| crystal | system | method | remark | ΔGPC relative to isolated reactants (T = 25 °C) [kJ/mol] |
|---|---|---|---|---|
| acid hydrolysis of the Si–N bond in the silicon nitride cluster model SiF3-NHSiH3 by H3O⁺ in aqueous solution | 3 extra explicit H2O, [etchant] = 1 M, associative pathway | DLPNO-CCSD(T)/CBS//B3LYP-D4 plus ωB97M-V/SMD solvation | this method missed its lab check | -19.8 |
| splitting of Si(OH)2F–CH3 (a cluster mimicking low-k organosilica) at the Si–C bond by NH2O⁻ under aqueous conditions | 3 extra explicit H2O, [etchant] = 1 M, associative pathway | DLPNO-CCSD(T)/CBS//B3LYP-D4 plus ωB97M-V/SMD solvation | this method missed its lab check | -115.1 |
| aqueous Al–O bond breaking by the OH⁻ ion in a silicate of aluminum modeled as the cluster [Al(OH)3-OSi(OH)3]⁻ | 1 M etchant, +3 explicit H2O, hydrolytic cleavage | LC-ωPBE-D3(BJ)/SMD//B3LYP-D4 | this method missed its lab check; continuum solvation is poor at so high a charge; includes the metal's uptake of water; the metal may hold too few waters; forms with a further bridge, which can be much lower, were left out | 14.5 |
| breaking of the silicon–silicon bond in SiH3-SiH3 (a molecular model of silicon) by the OH⁻ ion in water | +1 explicit H2O, [etchant] = 1 M, associative route | DLPNO-CCSD(T)/CBS//B3LYP-D4 plus ωB97M-V/SMD solvation | this method missed its lab check; with so few waters the separated reactants lie too high, so the etchant seems too reactive | -86.7 |
| Ge-Si bond breaking by OH⁻(aq) in SiGe modeled as a Ge(SiH3)(OH)2-SiH3 cluster | no added explicit waters, c(etchant) = 1 mol dm⁻³, via an associative pathway | ωB97M-V/SMD//B3LYP-D4 | this method missed its lab check; with so few waters the separated reactants lie too high, so the etchant seems too reactive | -50.7 |
| oxidation of the Ge–Si bond in SiGe (modeled by the cluster Ge(OH)3-SiH3) by H2O2 combined with HCl in aqueous solution | stepwise oxidation mechanism, with 3 additional explicit waters, etchant as a preformed complex at 1 M | ωB97M-V/SMD//B3LYP-D4 | this method missed its lab check | -438.6 |
| the aqueous cleavage of the Si-O bond of Si(OH)2F-OSi(OH)3 (a cluster model of SiO2) by H3PO4 | no further explicit waters, etchant at 1 mol/L, associative path | PBE0-D3(BJ)/SMD//B3LYP-D4 | this method missed its lab check | 10.7 |
| aqueous-phase reaction Si(OH)3-Si(GeH3)3 + F⁻ (Si–Si cleavage, SiGe cluster model) | 3 extra explicit H2O, [etchant] = 1 M, associative pathway | ωB97M-V/C-PCM//B3LYP-D4 | this method missed its lab check | -67.9 |
| Ga–As bond scission in Ga(OH)2(H2O)-AsH2, a molecular model of GaAs, via acidic hydrolysis with H3O⁺ in water | with 1 more explicit water and 1 M etchant, by hydrolysis | LC-ωPBE-D3(BJ)/SMD//B3LYP-D4 | this method missed its lab check; includes the metal's uptake of water; the metal may hold too few waters; with so few waters the separated reactants lie too high, so the etchant seems too reactive | -7.0 |
| the aqueous cleavage of the Si-O bond of Si(CH3)(OH)2-OSiH3 (a cluster model of a low-k organosilicate) by water (helped by H3PO4) | 3 further explicit waters, etchant at 1 mol/L, associative path | PBE0-D3(BJ)/SMD//B3LYP-D4 | this method missed its lab check; a structure keeps a stray imaginary mode | 24.1 |
| Si–H bond-breaking reaction of the model silicon cluster Si(SiH3)(OH)2-H with NH2O⁻ in water | 3 extra explicit H2O, [etchant] = 1 M, associative pathway | r²SCAN-D4/SMD//B3LYP-D4 | this method missed its lab check | -103.4 |
| H3PO4-mediated Ti–O bond scission in the TiO2 model cluster Ti(OH)3-OTi(OH)3 in water | no added explicit water, 1 mol L⁻¹ etchant, pathway initiated by coordination of the incoming group at the metal | LC-ωPBE-D3(BJ)/SMD//B3LYP-D4 | this method missed its lab check; includes the metal's uptake of water; the metal may hold too few waters; forms with a further bridge, which can be much lower, were left out | -10.4 |
| aqueous cleavage of the Si-O bond of Si(OSi(OH)3)2(OH)-OSi(OH)3 (a cluster model of SiO2) by H3PO4 | 3 extra explicit H2O, [etchant] = 1 M, associative pathway | LC-ωPBE-D3(BJ)/SMD//B3LYP-D4 | this method missed its lab check | 21.7 |
| aqueous cleavage of the Si-O bond of Si(OH)2-O in the ring Si(OH)2O(SiH2O)3 (a cluster model of SiO2) by HF with HCl | 3 additional explicit water molecules, 1 M preassociated etchant, associative pathway | PBE0-D3(BJ)/SMD//B3LYP-D4 | this method missed its lab check | 4.6 |
| reaction Si(SiH3)(OH)2-SiH3 + OH⁻ (Si-Si cleavage, aqueous, Si cluster model) | 2 extra explicit H2O, [etchant] = 1 M, associative pathway | PBE0-D3(BJ)/SMD//B3LYP-D4 | this method missed its lab check | -114.9 |
| the aqueous cleavage of the B-O bond of BF2-OSi(OH)3 (a cluster model of borosilicate glass) by HF | 3 further explicit waters, etchant at 1 mol/L, associative path | LC-ωPBE-D3(BJ)/SMD//B3LYP-D4 | this method missed its lab check | -43.2 |
| the aqueous cleavage of the Si-Ge bond of SiF3-Ge(SiH3)3 (a cluster model of SiGe) by HF2⁻ | 3 further explicit waters, etchant at 1 mol/L, associative path | ωB97M-V/SMD//B3LYP-D4 | this method missed its lab check | -130.9 |
| reaction Si(SiH3)2(OH)-SiH3 + OH⁻ (Si-Si cleavage, aqueous, Si cluster model) | 2 extra explicit H2O, [etchant] = 1 M, associative pathway | r²SCAN-D4/SMD//B3LYP-D4 | this method missed its lab check | -98.0 |
| aqueous etch step in which H2O cleaves the Si-Si bond of Si(OH)3-Si(SiH3)2GeH3 (cluster model of SiGe) | extra explicit H2O: 3, medium: pure water, mechanism: associative | r²SCAN-D4/SMD//B3LYP-D4 | this method missed its lab check | -79.7 |
| F⁻-mediated splitting of SiH2(GeH3)-GeH3 (SiGe model cluster) at its Si–Ge bond under aqueous conditions | +1 explicit H2O, [etchant] = 1 M, associative route | PBE0-D3(BJ)/SMD//B3LYP-D4 | this method missed its lab check; with so few waters the separated reactants lie too high, so the etchant seems too reactive | -38.1 |
| Si–O bond scission in SiF3-OSiH3, a molecular model of SiO2, via acidic hydrolysis with H3O⁺ in water | 4 extra explicit H2O, [etchant] = 1 M, associative pathway | DLPNO-CCSD(T)/CBS//B3LYP-D4 plus ωB97M-V/SMD solvation | this method missed its lab check; probably too high, as the hydronium must stay beside the bond | 49.9 |
| Si-O bond breaking by HF2⁻(aq) in SiO2 modeled as a Si(OSiH3)(OH)2-OSiH3 cluster | 4 extra explicit H2O, [etchant] = 1 M, associative pathway | PBE0-D3(BJ)/SMD//B3LYP-D4 | this method missed its lab check | 12.9 |
| the aqueous cleavage of the Ge-Si bond of GeH2(OH)-SiH3 (a cluster model of SiGe) by OH⁻ with N(CH3)4⁺ | 3 further explicit waters, etchant at 1 mol/L, its parts already together, associative path | PBE0-D3(BJ)/SMD//B3LYP-D4 | this method missed its lab check | 1.7 |
| H3PO4-mediated Al–As bond scission in the AlAs model cluster AlCl2(H2O)-AsH2 in water | 3 extra explicit H2O, [etchant] = 1 M, incoming ligand coordinates to the metal first | PBE0-D3(BJ)/SMD//B3LYP-D4 | this method missed its lab check; includes the metal's uptake of water; the metal may hold too few waters | -97.3 |